Simulation summary

Tl2H2F5 (P-1, #2) by r2SCAN → energy separation ΔE to the next valence band 0.00 eV
K2SrBr4 (Pbam) by r²SCAN+rVV10 → energy separation ΔE to the next valence band 0.02 eV
CN (Pnnm, #58) by r2SCAN → energy separation ΔE to the next valence band 1.48 eV
Tl2SnCl5F (I4mm) by r²SCAN+rVV10 → energy separation ΔE to the next valence band 0.17 eV
Tl2Li3I5 (C2/m, #12) by r²SCAN+rVV10 → energy separation ΔE to the next valence band 0.35 eV
LaTl5Cl8 (I-4, #82) by r²SCAN+rVV10 → energy separation ΔE to the next valence band 0.00 eV
C6H10BF4N3O2 (P21) by r²SCAN+rVV10 → energy separation ΔE to the next valence band 0.10 eV
YHIBr (R3m, #160) by r²SCAN+rVV10 → energy separation ΔE to the next valence band 0.05 eV
C13H12N4O3S (P21/m) by r²SCAN+rVV10 → energy separation ΔE to the next valence band 0.38 eV
Cs4AuI2Br (P2/m) by r²SCAN+rVV10 → energy separation ΔE to the next valence band 0.46 eV
Rb2HfSi2O7 (P21/m) by r2SCAN → energy separation ΔE to the next valence band 0.01 eV
BaLiBO3 (P21/c, #14) by r2SCAN → energy separation ΔE to the next valence band 0.00 eV
SrHfS3 (strontium hafnium sulfide) (P21/m, #11) by r2SCAN → energy separation ΔE to the next valence band 0.22 eV
Rb2ICl (R-3m, #166) by r²SCAN+rVV10 → energy separation ΔE to the next valence band 0.00 eV
InYSe3 (P3m1, #156) by r²SCAN+rVV10 → energy separation ΔE to the next valence band 0.00 eV
BiK2SbS4 (P2/m, #10) by r²SCAN+rVV10 → energy separation ΔE to the next valence band 0.37 eV